First-principles data

crystal; space group; case; functional; theoretical Eg (direct) [eV]
BiInSe3; -; 2D form, in-plane εxx = εyy = +1.5%; HSE06; 2.030
Pb2BiTaO6; I4/m; -; HSE06@PBE; 2.814